formula  symmetry  case  functional  remark  result
IrF₆(ads) → IrF₅(ads) + F(ads) on Si-terminated IrSi(011), axes b < a < c, at an I precoverage of 7.6 nm⁻²  -  lateral cell area: 1.57 nm²  rev-vdW-DF2  this method missed its lab check on clean surfaces' barriers; the layer rearranges into a higher form than its reference, and a lower one may exist; any barrier to entering the layer is left out  energy of the transition state relative to the gas-phase reactant -2.22 eV
Si-doped wurtzite AlN with Si on 6.25% of cation sites and charge-compensating vacancies on 2.08% of cation sites  -  (0001) film, in-plane biaxial strain -3%, a single quasi-random Al₄₄Si₃N₄₈ configuration, best (lowest) unconstrained path found for reversing P in 48 f.u.  r2SCAN+rVV10  not checked against measurements  switching barrier 80.5 meV per formula unit
β-ZrF₄(1̄11) surface  -  ligand transfer F* + SOCl2 → Cl* + SOFCl, which hands Cl to a top Zr atom (originally bonded to 6 F), A = 1.80 nm² per surface cell  RPBE//r2SCAN+rVV10  r2SCAN+rVV10 missed its lab check on barriers; includes a rearrangement after desorption; the barrier may be largely the molecule's release from another site  overall barrier (largest rise from any state to a later one, desorption included) 1.57 eV
4H-silicon carbide  P6₃mc, hexagonal  substitutional Cl on the C site (ClC), 4H host, defect with charge +1 and Cs point-group symmetry  HSE06 at r2SCAN's lattice  the ground state's spin is unsure  mean distance from Cl to 3 Si neighbours (for the defect's Cl, 96-site cell, one k-point) 2.265 Å
Al substituting for Hf at the 180° domain wall on (010) in ferroelectric orthorhombic (Pca2_1) HfO₂  -  tetragonal pattern kept, polar layers in register, -1% biaxial strain across the polar axis, charge -1, defect at (0, 0, 0) of the non-polar parent cell, one defect per 53 Å² of wall  PBEsol on r2SCAN+rVV10 geometries  not checked against measurements; the wall slides freely from some places; the wall is held partway through a step, so it depends on the defects' spacing; uncorrected for its images' field, which can attract the wall  binding energy to the wall (positive if they attract) 0.247 eV
hexagonal La2O3  P-3m1  Al on La's site next to Al on La's site, charge 0, atom: Al with 4 O at 1.77 to 1.86 Å and 1 Al at 2.65 Å, part of the defect  r²SCAN  -  Bader charge of Al (ground state) 2.45 e
an O dangling bond (backed by one Si) with added H near the interface of amorphous SiO2 on monolayer MoS2  -  0.5 Å into the amorphous SiO2 from interface 1  HISS  one site in one model; a lower structure may be missing; the same calculation in HSE06 missed its lab check  passivation reaction energy (negative if exothermic) exchanging atoms with H2 molecules (Fermi level at mid-gap of monolayer MoS2) -2.80 eV
SiO₂(101) (α-cristobalite, 4.9 single silanols/nm²)  -  band of the bend of OH bonded to Si (the higher in wavenumber of 2 such; one mode per cell) at the reacting site after the step O-H* + Hf(OiPr)4 → O-Hf(OiPr)3* + iPrOH, A_cell = 1.6 nm²  rev-vdW-DF2  not checked against measurements; the product may have lower forms  infrared intensity (per cell, field normal to the surface) 8.0 km/mol
Si dangling bond with three N back-bonds plus an added S atom near the interface between SiO₂ and Si₃N₄  -  within non-crystalline Si₃N₄, 6.8 Å from interface no. 1  HSE06  one site in one model; a lower structure may be missing; the passivant also bonds to other atoms; this method missed its lab check  transition level above valence band of amorphous Si3N4 (+1/-1) 2.26 eV; transition level above valence band of amorphous Si3N4 (-1/-3) 3.07 eV
reaction chd* → cyclo[CH2CHCHCHCHCH]* + H* on Si/Ti-terminated C54-TiSi2(131) (axes a < b < c)  -  chd: 1,3-cyclohexadiene  rev-vdW-DF2  this method missed its lab check  activation barrier from the adsorbed reactant 0.54 eV; energy of the transition state relative to the gas-phase reactant -1.28 eV
NH₂/H-terminated Si(100)-(2×1) (one of each per dimer, all NH₂ on the same side of the dimer row)  -  Si atom (bonded to 4 F, and to N of the surface) of intact adsorbed SiF4, 0.85 nm⁻² coverage  HSE06 ΔSCF on r2SCAN+rVV10 geometries  its lab check passed, but had no case like this  core-level Si 2p3/2 binding energy (from the vacuum level of the adsorbate-free surface, calibrated to one measured line) 108.35 eV; core-level Si 2p3/2 binding-energy shift (relative to the substrate's own line) 4.99 eV
wurtzite zinc oxide  -  substitutional Mn on the Zn site (MnZn), 1 × 10^20 defects per cm^3, each with charge +1 and 4 unpaired electrons, no phonon scattering by free carriers  r2SCAN + T-matrix and Boltzmann transport  this method missed its lab check on dopants that give free carriers; leaves out scattering by the defect's spin or reorientation  mean phonon-defect scattering rate from the mass change alone (1.5 THz) 0.024 ns⁻¹; mean phonon-defect scattering rate from the mass change alone (2 THz) 0.086 ns⁻¹; mean phonon-defect scattering rate from the mass change alone (3 THz) 1.2 ns⁻¹; mean phonon-defect scattering rate from the mass change alone (4 THz) 2.2 ns⁻¹
a free-standing (101) film of 3 cation layers cut from monoclinic (P21/c) ZrO2  -  bare  r2SCAN+rVV10  not checked against measurements; it may have no barrier to the lower form; only metastable  energy above the lowest structure found for this film 645 meV per cation
Ga-for-Ru substitution in amorphous Ru₇₀Ta₃₀  -  average over sites  PBEsol on r2SCAN geometries  not checked against measurements; a learned potential made the glass; sites were chosen for an easy hop of the host's atom  binding energy to a neighbouring Ru vacancy (positive if they attract) 0.27 eV; barrier to hop into a neighbouring Ru vacancy 0.15 eV
wurtzite aluminum nitride  P6₃mc, hexagonal  vacancy–B defect pair (VN–BAl), charge +2, spin 1/2, about Cs symmetry, nucleus: Al with 3 N at 1.84 to 1.85 Å, with the most spin, mean of 2 alike  r2SCAN on HSE06 geometries  -  quadrupole coupling eQVzz/h of ²⁷Al 20.0 MHz; net spin on the atom (in its Voronoi cell) 0.250 electrons
S-doped Σ9 (114)[11̄0] symmetric tilt grain boundary in fcc Rh  -  number of solute atoms per unit GB area = 0.82 nm⁻²  r²SCAN  this method missed its lab check  segregation energy from its most stable site in bulk Rh (negative if bound) (most stable site) -1.01 eV